{"compound": "ZnPd₂Mn", "space_group": "#51", "method": "r2SCAN", "shear modulus G [GPa]": 52, "modulus of elasticity [GPa]": 140}